DFT results

We ran r2SCAN on Al3BP4 (space group Cm) and found that its longitudinal speed of sound in a polycrystal is 8.559 km/s, its transverse speed of sound in a polycrystal is 4.972 km/s and its elastic Debye temperature is 624.7 K.

When AuAgPt8 (space group P2/m, No. 10) is calculated with PBEsol, the longitudinal speed of sound in a polycrystal is 4.082 km/s, the transverse speed of sound in a polycrystal is 1.754 km/s and the elastic Debye temperature is 237.5 K.

When ZnRhMg (space group Imma, No. 74) is calculated with PBEsol, the longitudinal speed of sound in a polycrystal is 5.378 km/s, the transverse speed of sound in a polycrystal is 2.900 km/s and the elastic Debye temperature is 387.0 K.

When AlLiC (space group F-43m, No. 216) is calculated with PET-OMat-S (machine-learned potential), the longitudinal speed of sound in a polycrystal is 10.55 km/s, the transverse speed of sound in a polycrystal is 6.894 km/s and the elastic Debye temperature is 1047 K.

We ran PBEsol on Hf2SiGe (space group Amm2, No. 38) and found that its longitudinal speed of sound in a polycrystal is 4.872 km/s, its transverse speed of sound in a polycrystal is 2.760 km/s and its elastic Debye temperature is 354.3 K.

When PbGaSc3 (space group Pm-3m, No. 221) is calculated with PET-OMAD-S (machine-learned potential), the longitudinal speed of sound in a polycrystal is 4.461 km/s, the transverse speed of sound in a polycrystal is 2.702 km/s and the elastic Debye temperature is 304.1 K.

We ran r2SCAN on InGa2PAs2 (space group Cm) and found that its longitudinal speed of sound in a polycrystal is 5.003 km/s, its transverse speed of sound in a polycrystal is 2.886 km/s and its elastic Debye temperature is 332.5 K.

We ran PBEsol on RbTl3Si2Se6 (space group P1) and found that its longitudinal speed of sound in a polycrystal is 2.111 km/s, its transverse speed of sound in a polycrystal is 1.126 km/s and its elastic Debye temperature is 121.6 K.

We ran PBEsol on Pd2Ta3HfSi4 (space group Cm, No. 8) and found that its longitudinal speed of sound in a polycrystal is 5.633 km/s, its transverse speed of sound in a polycrystal is 3.171 km/s and its elastic Debye temperature is 424.4 K.

When CsRbSe (space group F-43m) is calculated with PET-MAD-S 1.6 (machine-learned potential), the longitudinal speed of sound in a polycrystal is 2.417 km/s, the transverse speed of sound in a polycrystal is 1.212 km/s and the elastic Debye temperature is 112.1 K.

When CuMnSr4O6 (space group C2/m, No. 12) is calculated with HSE06, the longitudinal speed of sound in a polycrystal is 5.433 km/s, the transverse speed of sound in a polycrystal is 3.033 km/s and the elastic Debye temperature is 407.3 K.

We ran PBEsol on Ni2CoSi3P6 (space group C2, No. 5) and found that its longitudinal speed of sound in a polycrystal is 6.734 km/s, its transverse speed of sound in a polycrystal is 3.219 km/s and its elastic Debye temperature is 424.0 K.